Crystal & Space group & Case & Theory & Remark & Result \\
\hline
cubic double perovskite Sr2ZnMoO6 & - & +0.75% (110) biaxial strain & MACE-MPA-0 (machine-learned potential) & - & energy difference ΔE with respect to the unstrained lattice 1.071 meV per atom; average in-plane normal stress (+ tensile, − compressive) 1.746 GPa \\
NbWS4 & - & ultrathin sheet, isotropic in-plane strain of +1% & PET-MAD-S 1.6 (machine-learned potential) & - & energy difference ΔE with respect to the unstrained lattice 2.775 meV per atom; avg. in-plane σ_2D (tension > 0) 1.415 N/m \\
inverse perovskite Ba3PbO & - & -0.8% (001) biaxial strain & RPBE & - & energy difference ΔE with respect to the unstrained lattice 0.885 meV per atom; average in-plane normal stress (+ tensile, − compressive) -0.520 GPa \\
BiMn2SbO6 & R3 & +1.5% (0001) biaxial strain & PET-OMat-S (machine-learned potential) & - & energy difference ΔE with respect to the unstrained lattice 4.160 meV per atom; average in-plane normal stress (+ tensile, − compressive) 3.278 GPa \\
In2GaAs3 & P63mc & +1% (0001) biaxial strain & DFT-PBE & - & energy difference ΔE with respect to the unstrained lattice 1.834 meV per atom; average in-plane normal stress (+ tensile, − compressive) 1.092 GPa \\
ordered W0.25Mo0.75N & C2/m & uniaxial ε_[010] = +3%, ε_⊥ = 0 & PET-OMat-S (machine-learned potential) & - & energy difference ΔE with respect to the unstrained lattice 13.93 meV per atom; uniaxial stress σ (positive in tension) 14.20 GPa \\
ordered CsCl0.5Br0.5 & P4/mmm & +1.2% (001) biaxial strain & PBE+D3(BJ) & - & energy difference ΔE with respect to the unstrained lattice 1.059 meV per atom; average in-plane normal stress (+ tensile, − compressive) 0.420 GPa \\
ordered Si0.5Ge0.5 & Pmma & -2% (010) biaxial strain & AM05 & - & energy difference ΔE with respect to the unstrained lattice 9.956 meV per atom; average in-plane normal stress (+ tensile, − compressive) -3.755 GPa \\
Fe3Ni4 & C2/m & -1% biaxial strain in the (100) plane & EAM (force field) & - & energy difference ΔE with respect to the unstrained lattice 2.744 meV per atom; average in-plane normal stress (+ tensile, − compressive) -4.257 GPa \\
Ge3SiO8 & P2/m & +0.8% biaxial strain in the (010) plane & rigid-ion Morse (force field) & - & energy difference ΔE with respect to the unstrained lattice 1.719 meV per atom; average in-plane normal stress (+ tensile, − compressive) 3.684 GPa \\
LaAsTe3 & P21/m & uniaxial ε_[100] = +3%, ε_⊥ = 0 & MACE-MPA-0 (machine-learned potential) & doubtful: it relaxed to a cell whose proportions differ from the given one's by over 8% & energy difference ΔE with respect to the unstrained lattice 6.764 meV per atom; uniaxial stress σ (positive in tension) 2.233 GPa \\
SrPbTi2O6 & I4mm & uniaxial [100] strain of +1.5% & PET-MAD-S 1.6+D3(BJ) (machine-learned potential) & - & energy difference ΔE with respect to the unstrained lattice 2.118 meV per atom; uniaxial stress σ (positive in tension) 3.710 GPa \\
GeSiN2O & Cm & -0.75% (001) biaxial strain & CHGNet 0.3.0 (machine-learned potential) & - & energy difference ΔE with respect to the unstrained lattice 0.870 meV per atom; average in-plane normal stress (+ tensile, − compressive) -1.424 GPa \\
Ba2SnTiO6 & P4mm & applied [001]–[100] shear of +1.5% & SevenNet-0 (machine-learned potential) & - & energy difference ΔE with respect to the unstrained lattice 0.866 meV per atom; shearing stress 1.318 GPa \\
SnS2 (tin disulfide) & - & ultrathin sheet, isotropic in-plane strain of +3% & PET-MAD-S 1.6 (machine-learned potential) & - & energy difference ΔE with respect to the unstrained lattice 20.54 meV per atom; avg. in-plane σ_2D (tension > 0) 2.655 N/m \\
ordered ZnSe0.5Te0.5 & P3m1 & -1% (10-10) biaxial strain & Stillinger-Weber (force field) & - & energy difference ΔE with respect to the unstrained lattice 2.106 meV per atom; average in-plane normal stress (+ tensile, − compressive) -1.341 GPa \\
19H-silicon carbide & - & +3% biaxial strain parallel to (0001), zero out-of-plane strain & non-SCC DFTB (tight binding) & - & energy difference ΔE with respect to the unstrained lattice 25.86 meV per atom; average in-plane normal stress (+ tensile, − compressive) 11.12 GPa \\
YScIn2N4 & R-3m & uniaxial [11-20] strain of -4.5% & DFT-PBEsol & - & energy difference ΔE with respect to the unstrained lattice 25.53 meV per atom; uniaxial stress σ (positive in tension) -14.92 GPa \\
ordered In0.2Ga0.6Al0.2P & R3m & +2.25% biaxial strain parallel to (0001), zero out-of-plane strain & PET-OMat-S (machine-learned potential) & - & energy difference ΔE with respect to the unstrained lattice 11.66 meV per atom; average in-plane normal stress (+ tensile, − compressive) 3.590 GPa \\
In4PAs2Sb & Pm & +0.75% biaxial strain in the (001) plane & MACE-MPA-0 (machine-learned potential) & - & energy difference ΔE with respect to the unstrained lattice 1.022 meV per atom; average in-plane normal stress (+ tensile, − compressive) 0.712 GPa \\
HfSn3O8 & P2/m & -1.2% biaxial strain in the (001) plane & PET-MAD-S 1.6 (machine-learned potential) & - & energy difference ΔE with respect to the unstrained lattice 2.988 meV per atom; average in-plane normal stress (+ tensile, − compressive) -3.298 GPa \\
cotunnite-type calcium hydride & Pnma & -2.4% (010) biaxial strain & PBE+D3(BJ) & - & energy difference ΔE with respect to the unstrained lattice 4.304 meV per atom; average in-plane normal stress (+ tensile, − compressive) -2.528 GPa \\
ScGa2AlN4 & Pm & +2% uniaxial strain along [010] & SevenNet-l3i5 (machine-learned potential) & - & energy difference ΔE with respect to the unstrained lattice 3.188 meV per atom; uniaxial stress σ (positive in tension) 4.157 GPa \\
La2WO6 & I-42m & -1% (001) biaxial strain & CHGNet 0.3.0 (machine-learned potential) & - & energy difference ΔE with respect to the unstrained lattice 1.163 meV per atom; average in-plane normal stress (+ tensile, − compressive) -1.005 GPa \\
HfTaMoC3 & P-3m1 & uniaxial [11-20] strain of -2.25% & PET-MAD-S 1.6 (machine-learned potential) & - & energy difference ΔE with respect to the unstrained lattice 5.778 meV per atom; uniaxial stress σ (positive in tension) -7.346 GPa \\
HfTi3C3N & R3m & -1.5% biaxial strain parallel to (0001), zero out-of-plane strain & GFN1-xTB (tight binding) & - & energy difference ΔE with respect to the unstrained lattice 7.576 meV per atom; average in-plane normal stress (+ tensile, − compressive) -9.164 GPa \\
GePb5C5Sn & Cm & +3% biaxial strain parallel to (001), zero out-of-plane strain & PET-OMAD-S (machine-learned potential) & - & energy difference ΔE with respect to the unstrained lattice 20.44 meV per atom; average in-plane normal stress (+ tensile, − compressive) 5.194 GPa \\
MnFePt2Ni4 & C2/m & +2.25% uniaxial strain along [001], other dimensions held & MACE-MPA-0 (machine-learned potential) & - & energy difference ΔE with respect to the unstrained lattice 6.729 meV per atom; uniaxial stress σ (positive in tension) 7.238 GPa \\
Li2LuCl5 & I4/m & -2.25% uniaxial strain along [110] & WC & - & energy difference ΔE with respect to the unstrained lattice 0.910 meV per atom; uniaxial stress σ (positive in tension) -0.581 GPa \\
Cu2Ag5In3 & Pm & +3% (001) biaxial strain & MACE-MPA-0 (machine-learned potential) & - & energy difference ΔE with respect to the unstrained lattice 7.068 meV per atom; average in-plane normal stress (+ tensile, − compressive) 1.884 GPa \\
AgAuCuSn & P3m1 & -1% (0001) biaxial strain & DFT-PBEsol & doubtful & energy difference ΔE with respect to the unstrained lattice 2.062 meV per atom \\
HfSiO4 (hafnium silicate) & Fmmm & uniaxial ε_[010] = -2.4%, ε_⊥ = 0 & MACE-MPA-0 (machine-learned potential) & - & energy difference ΔE with respect to the unstrained lattice 4.948 meV per atom; uniaxial stress σ (positive in tension) -2.730 GPa \\